Calculated properties

GGA-PBEsol predicts that Ta5Nb6Pd(001) surface [Immm] (6.9-Å-thick slab) has an electronic DOS in a window of about ±0.2 eV centered on the Fermi energy of 1.427 states/eV per atom. HSE predicts that V5Mo7 [C2/m] has a computed energy band gap of 0.00 eV. GGA-PBEsol predicts that KTlCl2 [R3m] has a unit-cell parameter a of 4.337 Å and a lattice constant c of 22.85 Å. rigid-ion Morse (force field) gives Ca5ZnO6 [C2/m] a lowest ω_opt(Γ) (< 0 if imaginary) of 54.33 cm^-1.